Calculated properties

Compound, Space group, System, Theory, Remark, Result
CdI2-type MgBr2, P-3m1, "Te substituting for Br, under -0.5% of biaxial strain in the (0001) plane, 1 in 18", r2SCAN+D4, -, net spin magnetization integrated over the cell 1 μ_B; maximum spin magnetic moment on a single atom 0.415 μ_B
Mg₂Ge₃O₈, C2/m, -, rigid-ion Morse (force field), -, average volume per atom 11 Å³ per atom
SnGeBi4Se8, -, sheet, MACE-MPA-0 (machine-learned potential), -, ΔEf -0.4 eV per atom
Ge₃C, R3m, -, DFT-PBE, -, electronic density of states near the Fermi level (within about 0.2 eV) 0.139 states/eV per atom
(010)-oriented Bi₂Sb₂Te₅Se surface, Cm, 6.4 Å thin film, DFT (LDA), -, valence band maximum below the vacuum level 4.9 eV
In2CO, P3m1, "(11-20) surface, 5.5 Å film", PW91, doubtful, electron work function 4.7 eV
(001)-oriented rock salt CaO surface, -, 14.3 Å thin film, DFT-PBEsol, -, valence band maximum below the vacuum level 4.1 eV
GeSb₂Se₄, R3m, "isolated sheet, layer number N = 1", rev-vdW-DF2, -, ΔEf -0.2 eV per atom